- Cu2LaO2S2Y (space group P4mm): r²SCAN ΔE_f -2.25 eV atom⁻¹
- C10H9BrN4S (space group P-1): HSE06 calculated minimum direct energy gap 3.29 eV, calculated SOC-corrected band gap 3.25 eV